Computed values

Compound; Case; Functional; Remark; Vibrational zero-point term in the forward activation barrier for ¹H [eV]; ZPE correction to the forward barrier (D) [eV]; Change in reverse barrier height due to zero-point energy, H case [eV]; ZPE correction to the reverse activation energy (D) [eV]; Change in reaction energy due to zero-point energy, for hydrogen [eV]; Zero-point energy contribution to ΔE of reaction, with deuterium [eV]
a-Al2O3/a-SiO2 interface with a nearby oxygen vacancy; 0.5 Å into the amorphous Al2O3 from interface 2, total charge 0, reaction: the O vacancy + H2 → 2 H on its cations; r2SCAN; "one path at one site in one model; the reactants have a lower arrangement; only H's modes are counted; not checked against measurements"; -0.024; -0.017; -0.029; -0.021; 0.005; 0.004
near-interface N dangling bond back-bonded to two Si and one Al for Si3N4 on polar Al0.25Ga0.75N faces; 1.2 Å into the amorphous Si3N4 from interface 1, the metal face, (0001), of Al0.25Ga0.75N against Si3N4, total charge 0, reaction: N-H → bare N + H on a nearby anion; r2SCAN; "one path at one site in one model; only H's modes are counted; not checked against measurements"; -0.150; -0.106; -0.156; -0.111; 0.007; 0.005